a-Si₃N₄ surface bearing 4.3 NH₂ groups and 4.3 NH groups per nm², reaction N-H* + RuCpEt(CO)2 → N-RuEt(CO)2* + CpH (RuCpEt(CO)2 = dicarbonyl(cyclopentadienyl)(ethyl)ruthenium), surface cell area 1.16 nm², p = 10 Pa | transition-state theory on optB88-vdW//r²SCAN+rVV10 (remark: not checked against measurements; its edge-sharing tetrahedra may be unusually reactive; one patch of a glass that a learned potential made; the slab has a lower form) | Arrhenius activation energy for product desorption into the gas phase at 250 °C: 0.61 eV | log10 k in s⁻¹ for the product desorption step at 250 °C: 11.1
amorphous SiO₂ film surface with an areal OH density of 4.1/nm², reaction O-H* + BCl3 → O-BCl2* + HCl, surface cell area 1.45 nm², p = 10 Pa | transition-state theory on rev-vdW-DF2//r²SCAN+rVV10 (remark: not checked against measurements; one patch of a glass that a learned potential made; the slab has a lower form) | Arrhenius activation energy for product desorption into the gas phase at 250 °C: 0.25 eV | log10 k in s⁻¹ for the product desorption step at 250 °C: 12.9
aminated monoclinic HfO2(001), with 3.8 bridging NH2 and 3.8 bridging OH per nm², reaction NH2* + BuSH → SBu* + NH3 (BuSH = butanethiol), 1.06 nm² cell, gas at 10 Pa | transition-state theory on optB88-vdW//r²SCAN+rVV10 (remark: not checked against measurements; the slab has a lower form) | Arrhenius activation energy for product desorption into the gas phase at 250 °C: 0.39 eV | log10 k in s⁻¹ for the product desorption step at 250 °C: 12.5
amorphous Al₂O₃ film surface with an areal OH density of 7.2/nm², reaction O-H* + MoO2Br2 → O-MoO2Br* + HBr, surface cell area 1.11 nm², p = 10 Pa | transition-state theory on rev-vdW-DF2//r²SCAN+rVV10 (remark: not checked against measurements; one patch of a glass that a learned potential made; other bonds change too; the slab has a lower form) | Arrhenius activation energy for product desorption into the gas phase at 250 °C: 0.37 eV | log10 k in s⁻¹ for the product desorption step at 250 °C: 11.4